DFT results

amorphous In-Ga-Zn-O (In:Ga:Zn = 3:1:1), O atom (neighbours Ga at 1.89 Å (which has 5 O), In at 2.03 Å (4 O), In at 2.17 Å (5 O); 2.61 Å from the defect) at an O vacancy (charge +2; the missing O was bonded to 4 In; nearest metals In at 2.4 Å, Ga at 2.4 Å, In at 2.6 Å, In at 2.7 Å and In at 2.7 Å) | r2SCAN with half a core hole (remark: such values missed their lab check; a learned potential made the glass; the structure isn't a minimum in HSE06) | O K-edge XAS onset shift vs. the same atom in the defect-free structure -0.33 eV | change in oxygen K-edge X-ray absorption centroid energy from that of the same atom without the defect -0.26 eV
a-InGaZnO4 (low density, 5.53 g/cc), O atom (neighbours Zn at 1.88 Å (which has 2 O), Zn at 1.89 Å (4 O), In at 2.14 Å (5 O); 3.3 Å from the defect) at an O vacancy (charge 0; the missing O was bonded to 2 In, 1 Ga and 1 Zn; nearest metals Zn at 1.5 Å, Ga at 1.6 Å, In at 2.3 Å, In at 2.6 Å and Zn at 3.8 Å) | r2SCAN with half a core hole (remark: such values missed their lab check; a learned potential made the glass) | O K-edge XAS onset shift vs. the same atom in the defect-free structure -0.27 eV | change in oxygen K-edge X-ray absorption centroid energy from that of the same atom without the defect -0.07 eV
amorphous In-Ga-Zn-O (In:Ga:Zn = 1:3:2), O atom (neighbours Ga at 1.91 Å (which has 4 O), Ga at 1.95 Å (4 O), Zn at 2.01 Å (4 O), In at 2.29 Å (5 O); 2.62 Å from the defect) at an O vacancy (charge 0; the missing O was bonded to 2 In, 1 Ga and 1 Zn; nearest metals In at 1.4 Å, Ga at 1.6 Å, In at 2.5 Å, Zn at 2.6 Å and Ga at 3.7 Å) | LAK with a full core hole on r2SCAN geometries (remark: such values missed their lab check; a learned potential made the glass) | O K-edge XAS onset shift vs. the same atom in the defect-free structure -0.45 eV | change in oxygen K-edge X-ray absorption centroid energy from that of the same atom without the defect -0.17 eV
amorphous In-Ga-Zn-O (In:Ga:Zn = 10:1:1), hydroxyl's O at interstitial H (charge +1) | LAK with a full core hole on r2SCAN geometries (remark: such values missed their lab check; a learned potential made the glass; some sites aren't minima in HSE06; some sites include a lasting rearrangement of the glass) | shift of the onset of the O K-edge absorption (relative to the same atom without the defect, mean over the 4 sites where it's bonded to 2 In) 2.28 eV | mean change in the oxygen K-edge X-ray absorption onset energy of the same atom on introducing the defect (4 sites coordinated to 2 In and 1 Zn) 2.29 eV | shift of the onset of the O K-edge absorption (relative to the same atom without the defect, mean over the 7 sites where it's bonded to 3 In) 2.03 eV | O K-edge absorption centroid shift relative to the same atom without the defect, averaged over 15 sites 0.99 eV | defect-induced shift of the O K-edge XAS centroid for the same atom (lowest of 15 sites) 0.63 eV | first-moment (centroid) shift ΔE of the O K-edge absorption versus the same atom in the defect-free host, highest of 15 sites 1.36 eV
amorphous In-Ga-Zn-O (In:Ga:Zn = 3:1:2), O atom (neighbours Ga at 1.91 Å (which has 4 O), In at 2.14 Å (5 O), In at 2.14 Å (5 O); 2.58 Å from the defect) at an O vacancy (charge +2; the missing O was bonded to 3 In; nearest metals In at 2.1 Å, In at 2.2 Å, In at 2.6 Å, In at 2.7 Å and Zn at 3.6 Å) | r2SCAN with half a core hole (remark: such values missed their lab check; a learned potential made the glass) | O K-edge XAS onset shift vs. the same atom in the defect-free structure -0.26 eV | change in oxygen K-edge X-ray absorption centroid energy from that of the same atom without the defect -0.26 eV
amorphous In-Ga mixed oxide with a molar In-to-Ga ratio of 1:1, O atom (of a hydroxyl; neighbours In at 2.18 Å (which has 6 O), In at 2.22 Å (6 O), In at 2.38 Å (7 O); H at 0.980 Å; 0.98 Å from the defect) at interstitial H (charge +1; as a hydroxyl; nearest metals In at 2.6 Å, In at 2.7 Å, In at 2.7 Å, In at 3.0 Å and Ga at 3.0 Å) | r2SCAN with a full core hole (remark: such values missed their lab check; a learned potential made the glass; includes a lasting rearrangement of the glass) | O K-edge XAS onset shift vs. the same atom in the defect-free structure 2.06 eV | change in oxygen K-edge X-ray absorption centroid energy from that of the same atom without the defect 1.22 eV
amorphous In-Ga-Zn-O (In:Ga:Zn = 4:1:1), O atom (neighbours In at 2.09 Å (which has 5 O), In at 2.18 Å (5 O), In at 2.27 Å (5 O), In at 2.41 Å (5 O); 2.61 Å from the defect) at an O vacancy (charge 0; the missing O was bonded to 2 In and 1 Ga; nearest metals In at 1.6 Å, In at 1.8 Å, Ga at 2.8 Å, In at 3.2 Å and In at 3.9 Å) | r2SCAN with half a core hole (remark: such values missed their lab check; a learned potential made the glass; includes a lasting rearrangement of the glass) | O K-edge XAS onset shift vs. the same atom in the defect-free structure -0.12 eV | change in oxygen K-edge X-ray absorption centroid energy from that of the same atom without the defect -0.42 eV
amorphous In-Ga-Zn oxide (In:Ga:Zn = 4:2:3), O atom (neighbours Zn at 1.98 Å (which has 4 O), Zn at 2.03 Å (4 O), In at 2.15 Å (5 O), In at 2.28 Å (4 O); 2.82 Å from the defect) at an O vacancy (charge 0; the missing O was bonded to 2 In and 2 Zn; nearest metals In at 2.1 Å, Zn at 2.1 Å, Zn at 2.6 Å, In at 3.2 Å and In at 3.5 Å) | r2SCAN with half a core hole (remark: such values missed their lab check; a learned potential made the glass; it may ionize in a larger cell; includes a lasting rearrangement of the glass) | O K-edge XAS onset shift vs. the same atom in the defect-free structure -0.80 eV | change in oxygen K-edge X-ray absorption centroid energy from that of the same atom without the defect -0.40 eV
amorphous In-Ga mixed oxide with a molar In-to-Ga ratio of 3:1, O atom (of a hydroxyl; neighbours In at 2.13 Å (which has 6 O), In at 2.27 Å (6 O), In at 2.30 Å (6 O); H at 1.003 Å; 1.0 Å from the defect) at interstitial H (charge +1; as a hydroxyl; nearest metals In at 2.5 Å, In at 2.7 Å, In at 2.7 Å, In at 2.9 Å and In at 3.0 Å) | LAK with a full core hole on r2SCAN geometries (remark: such values missed their lab check; a learned potential made the glass; includes a lasting rearrangement of the glass) | O K-edge XAS onset shift vs. the same atom in the defect-free structure 2.25 eV | change in oxygen K-edge X-ray absorption centroid energy from that of the same atom without the defect 1.22 eV
amorphous In-Ga-Zn oxide (In:Ga:Zn = 1:1:4), O atom (neighbours Ga at 1.81 Å (which has 4 O), Zn at 1.94 Å (4 O), Ga at 1.98 Å (4 O); 2.94 Å from the defect) at an O vacancy (charge 0; the missing O was bonded to 1 In, 1 Ga and 2 Zn; nearest metals Ga at 1.6 Å, Zn at 1.7 Å, In at 2.4 Å, Zn at 2.6 Å and Zn at 3.3 Å) | LAK with a full core hole on r2SCAN geometries (remark: such values missed their lab check; a learned potential made the glass) | O K-edge XAS onset shift vs. the same atom in the defect-free structure -0.56 eV | change in oxygen K-edge X-ray absorption centroid energy from that of the same atom without the defect -0.08 eV
amorphous In-Ga-Zn oxide (In:Ga:Zn = 5:1:3), O atom (neighbours Ga at 1.83 Å (which has 5 O), In at 2.10 Å (5 O), In at 2.16 Å (4 O); 3.34 Å from the defect) at an O vacancy (charge 0; the missing O was bonded to 3 In and 1 Zn; nearest metals In at 1.7 Å, In at 1.8 Å, In at 2.7 Å, Zn at 2.7 Å and In at 3.6 Å) | r2SCAN with half a core hole (remark: such values missed their lab check; a learned potential made the glass) | O K-edge XAS onset shift vs. the same atom in the defect-free structure -0.47 eV | change in oxygen K-edge X-ray absorption centroid energy from that of the same atom without the defect -0.04 eV
amorphous In-Ga-Zn-O (In:Ga:Zn = 2:1:2), O atom (neighbours Zn at 2.00 Å (which has 4 O), Zn at 2.03 Å (4 O), In at 2.08 Å (4 O), In at 2.20 Å (5 O); 2.93 Å from the defect) at an O vacancy (charge 0; the missing O was bonded to 2 In and 2 Zn; nearest metals Zn at 1.8 Å, In at 1.9 Å, Zn at 2.2 Å, In at 2.5 Å and In at 2.9 Å) | LAK with a full core hole on r2SCAN geometries (remark: such values missed their lab check; a learned potential made the glass; it may ionize in a larger cell) | O K-edge XAS onset shift vs. the same atom in the defect-free structure 0.36 eV | change in oxygen K-edge X-ray absorption centroid energy from that of the same atom without the defect 0.11 eV